Compound, Case, Method, Remark, Result
α-cristobalite SiO2(101) with 4.9 Q3 silanols (single Si-OH) per nm², "reaction O-Hf(NEtMe)3* → O-Hf(NEtMe)(NMeCHMe)* + HNEtMe (hydrogen transfer between ligands; following O-H* + Hf(NEtMe)4 → O-Hf(NEtMe)3* + HNEtMe; the grafted Hf is bonded to one O and one OH of the surface), 1.63 nm² surface cell", RPBE//r²SCAN+rVV10, not checked against measurements, activation barrier 1.52 eV
chlorine-covered silicon (001)-2×1 surface with its in-plane lattice parameter changed by −1.5%, "reaction H(g) + Cl* → HCl(g) (abstraction by a radical) at a surface Si atom, 2.29 nm² surface cell", HSE06-D3(BJ)//r²SCAN+rVV10 with a CCSD(T) cluster correction, r2SCAN+rVV10 missed its lab check on barriers, "activation barrier (from the adsorbed state) 0.52 eV; transition-state energy (relative to the separated reactants) 0.51 eV; reverse barrier (from the adsorbed products) 1.09 eV; overall barrier (largest rise from any state to a later one, desorption included) 0.52 eV"